When the band of the C-O stretch of O bonded to C and three Mo (one mode per cell) at the reacting site after the step W(CO)6 → W(CO)5* + CO* on clean Mo(110) (simulation cell of 1.1 nm²) is calculated with r2SCAN+rVV10 (remark: such values missed their lab check in r2SCAN+rVV10; the product may have lower forms), the harmonic wavenumber is 1055 cm^-1.
We ran r2SCAN+rVV10 on a gain peak (mostly the Si-O stretch of O bonded to Al and Si) in the infrared difference spectrum (after less before, reacting groups only, field normal to the surface, 20 cm-1 line width) of the step O-SiMe3* + AlCl3 → O-AlCl2* + SiMe3Cl (earlier: SiMe3(NMe2) binds at O-H and loses NMe2 as HNMe2) on OH-terminated α-cristobalite SiO₂(101) with 4.9 single Si-OH groups per nm² (simulation cell of 1.6 nm²) (remark: such values missed their lab check in r2SCAN+rVV10; the product may have lower forms) and found that its harmonic wavenumber is 1127 cm^-1.
When a Ti substitutional on Si adjacent to a Si-on-N antisite defect in beta-trisilicon tetranitride (charge +2, Cs symmetry, local vibrational mode: the 2nd highest of 2, mostly of atoms other than the defect's Si, in a phonon gap) is calculated with RPBE at r2SCAN's lattice (remark: its lab check passed, but had no case like this; the ground state's spin is unsure; may lie within the host's longitudinal optical band), the harmonic wavenumber is 770 cm^-1.
We ran PBEsol at r2SCAN's lattice on a N substitutional on As adjacent to a Ga-on-As antisite defect in gallium(III) arsenide (charge 0, Cs symmetry, local vibrational mode: the 2nd highest of 3) (remark: the ground state's spin is unsure; another spin is lower in r2SCAN) and found that its harmonic wavenumber for a supercell of 64 lattice sites with single-k-point sampling is 423 cm^-1.
We ran PBEsol on the band of the Ga-O stretch of OH bonded to Ga (the lower in wavenumber of 2 such; one mode per cell) at the reacting site after the step O-H* + AlMe3 → O-AlMe2* + CH4 on a-InGaZnO₄ terminated by OH at an areal density of 6.9 nm⁻² (simulation cell of 1.2 nm²) (remark: such values missed their lab check in r2SCAN+rVV10; one small patch, and a learned potential made the glass; the product may have lower forms) and found that its harmonic wavenumber is 592 cm^-1.
When a Si substitutional on Hf adjacent to a La substitutional on Hf in monoclinic hafnium dioxide [P2₁/c, No. 14] (charge -1, C1 symmetry, local vibrational mode: the highest of 3, mainly a stretch of O-Si) is calculated with r2SCAN (remark: its lab check passed, but had no case like this; the structure may be metastable in r2SCAN), the harmonic wavenumber is 955 cm^-1, the harmonic wavenumber for ²⁸Si → ³⁰Si isotopic substitution at the Si atom of the defect is 950 cm^-1 and the harmonic frequency ω with an O atom 1.63 Å away from the defect's Si labeled as ¹⁸O instead of ¹⁶O is 915 cm^-1.
When a gain peak (mostly the symmetric Ge-H stretch of GeH3 bonded to Ge) in the infrared difference spectrum (after less before, reacting groups only, field normal to the surface, 20 cm-1 line width) of the step Ge2H6(g) → GeH3* + GeH3* (at the two atoms of one dimer (bare Si and bare Ge)) on H/Si(001)-(2×1) (fully covered apart from the reacting sites) (simulation cell of 2.4 nm²) is calculated with r2SCAN+rVV10 (remark: the product may have lower forms), the harmonic wavenumber is 2119 cm^-1.
When a Si-on-C antisite defect adjacent to a S substitutional on C in 4H-carborundum (4H polytype, charge +2, C1 symmetry, local vibrational mode: the highest of 3, in a phonon gap) is calculated with r2SCAN (remark: its lab check passed, but had no case like this), the harmonic wavenumber is 692 cm^-1 and the harmonic wavenumber for ²⁸Si → ³⁰Si isotopic substitution at the Si atom of the defect is 681 cm^-1.
We ran PBEsol at r2SCAN's lattice on an Al-site vacancy adjacent to a N substitutional on O in theta-aluminium oxide (charge +4, at a 3-fold site of O, Cs symmetry, local vibrational mode: the 2nd highest of 3) (remark: its lab check passed, but had no case like this; the structure may be metastable in r2SCAN) and found that its harmonic wavenumber for a supercell of 100 lattice sites with single-k-point sampling is 1401 cm^-1.
We ran r2SCAN on a Si substitutional on Ge adjacent to a F substitutional on O in alpha-quartz germanium oxide (charge +1, C1 symmetry, local vibrational mode: the 3rd highest of 9) (remark: its lab check passed, but had no case like this; may lie within the host's longitudinal optical band) and found that its harmonic wavenumber is 1028 cm^-1 and its harmonic wavenumber for ²⁸Si → ³⁰Si isotopic substitution at the Si atom of the defect is 1024 cm^-1.
We ran HSE06 at r2SCAN's lattice on an O substitutional on P adjacent to a Mg substitutional on Ga in gallium(III) phosphide (charge 0, C3v symmetry, local vibrational mode: the highest of 2, shared by the defect's Mg and O) (remark: the cell may be too small; may lie within the host's longitudinal optical band) and found that its harmonic wavenumber for a supercell of 64 lattice sites with single-k-point sampling is 406 cm^-1.
When the band of the scissor of AsH2 bonded to Ge (one mode per cell) at the reacting site after the step AsH3(g) → AsH2* + H* (at the two atoms of one dimer (bare Ge and bare Ge)) on germanium (001) (clean, 2x1 reconstruction) (simulation cell of 2.6 nm²) is calculated with r2SCAN+rVV10 (remark: the product may have lower forms), the harmonic wavenumber is 974 cm^-1 and the harmonic freq. (deuterated, H → D) is 693 cm^-1.
We ran r2SCAN on Cd on Ga's site next to S on N's site in wurtzite GaN [P63mc] (charge 0, Cs symmetry, local vibrational mode: the highest of 3, in a phonon gap) (remark: its lab check passed, but had no case like this) and found that its harmonic wavenumber is 428 cm^-1 and its ω_harm (³²S → ³⁴S at the defect S atom) is 418 cm^-1.
When an interstitial H atom adjacent to an O-site vacancy in anatase titania [I4₁/amd, No. 141] (charge +1, C2v symmetry, local vibrational mode: the highest of 2) is calculated with HSE06 at r2SCAN's lattice (remark: the H fills the vacancy), the harmonic wavenumber for a supercell of 72 lattice sites with single-k-point sampling is 1281 cm^-1.
When the band of the antisymmetric Ru-N stretch of NH2 bonded to two Ru (2 modes per cell) at the reacting site after the step N2H4 → NH2* + NH2* (N2H4 dissociates at its N-N bond) on clean Ru(0001) (simulation cell of 1.0 nm²) is calculated with PBEsol (remark: such values missed their lab check in r2SCAN+rVV10; the product may have lower forms), the intensity-weighted mean harmonic frequency is 341 cm^-1.
When a Li substitutional on In in indium(III) phosphide (charge -2, Td symmetry, local vibrational mode: the 2nd highest of 3, mostly of atoms other than the defect's Li, in a phonon gap) is calculated with PBEsol at r2SCAN's lattice (remark: its lab check passed, but had no case like this), the harmonic wavenumber for a supercell of 64 lattice sites with single-k-point sampling is 257 cm^-1.